Calculated properties

Formula & Symmetry & System & Method & Defect formation energy [eV] \\
\hline
RuNi2Al3 intermetallic & P-3m1, no. 164 & neutral nickel vacancy (V_Ni), 36-atom cell, from the pure elements & DFT-PBEsol & 1.16 \\
HfZr & P-6m2 & neutral Zr-on-Hf antisite, under +3% of biaxial strain in the (0001) plane, 36-atom cell, Hf-rich & PET-OMAD-S (machine-learned potential) & -0.05 \\